Q: What does hybrid DFT (HSE06) give for MnRhGa in Pnma (remark: not the ground state; doubtful: it includes the strain energy of another functional's geometry)?
A: The heat of formation is -0.58 eV per atom.

Q: What does DFT (r2SCAN) give for Zn2PbTe4 in I-42m?
A: The heat of formation is -0.33 eV per atom.

Q: What does AM05 give for Y3ScS4 in Pm-3m (remark: doubtful: it includes the strain energy of another functional's geometry)?
A: The heat of formation is -1.97 eV per atom.

Q: What does DFT (r2SCAN) give for BaSrCa2P2O in I4mm?
A: The heat of formation is -1.91 eV per atom.

Task: estimate the DFT (PBEsol) result for Pb3Zn5S8 in P3m1.
Answer: heat of formation -0.58 eV per atom

Q: What does rMS-RPBEl give for CaPdAgPb2 in I-4m2?
A: The heat of formation is -0.26 eV per atom.

Q: What does rVV10 give for NiOF3 in C2/m?
A: The heat of formation is -1.27 eV per atom.

Q: What does rev-vdW-DF2 give for SrCaSb4O8 in Cm?
A: The heat of formation is -2.05 eV per atom.

Measurements on PtS (cooperite, P42/mmc) find a formation enthalpy of -0.423 eV/atom.
Q: What does PET-OMat-S (machine-learned potential) give for PtS in Fm-3m?
A: The heat of formation is 0.06 eV per atom.

Q: What does MACE-MPA-0 (machine-learned potential) give for LiZn2SbSe4 in I-42m?
A: The heat of formation is -0.60 eV per atom.

Q: What does hybrid DFT (HSE06) give for LaPdAl in P-6m2 (remark: doubtful: it includes the strain energy of another functional's geometry)?
A: The heat of formation is -0.85 eV per atom.

Task: estimate the r²SCAN+D3(BJ) result for SnSSe in Pccm.
Answer: heat of formation -0.39 eV per atom

Q: What does rMS-RPBEl give for Pd5Ni4 in Immm (FM state) (remark: doubtful: it includes the strain energy of another functional's geometry)?
A: The heat of formation is -0.01 eV per atom.

Q: What does r²SCAN+rVV10 give for GeBi2Sb2Se7 in P3m1?
A: The heat of formation is -0.32 eV per atom.

Task: estimate the hybrid DFT (HSE06) result for Sn6Ge5C in P3m1 (remark: doubtful: it includes the strain energy of another functional's geometry).
Answer: heat of formation 0.37 eV per atom

Task: estimate the DFT (LDA) result for NaAg3HfS4 in Imm2 (remark: doubtful: it includes the strain energy of another functional's geometry).
Answer: heat of formation -0.75 eV per atom

Task: estimate the MACE-MPA-0 (machine-learned potential) result for CrNb4 in C2/m.
Answer: heat of formation 0.07 eV per atom

Q: What does DFT (PBEsol) give for Au4Si2TeSe5 in Cm?
A: The heat of formation is -0.05 eV per atom.

Q: What does PET-OMat-S (machine-learned potential) give for HgGe2SnTe4 in Cmmm?
A: The heat of formation is -0.10 eV per atom.

Q: What does optPBE-vdW give for Fe4CoNi15 in P4/mmm (remark: doubtful: it includes the strain energy of another functional's geometry)?
A: The heat of formation is -0.04 eV per atom.

Task: estimate the vdW-DF-cx result for VRu2Ga in Pm-3m (remark: doubtful: it includes the strain energy of another functional's geometry).
Answer: heat of formation -0.41 eV per atom

Q: What does r²SCAN+rVV10 give for C6H8I2N2Ni in P2/c?
A: The heat of formation is -0.20 eV per atom.

Task: estimate the PET-OMat-S+D3(BJ) (machine-learned potential) result for Cd2Hg6S5Se3 in P3m1.
Answer: heat of formation -0.29 eV per atom

Q: What does hybrid DFT (HSE06) give for Sc2Co2Al in Immm?
A: The heat of formation is -0.24 eV per atom.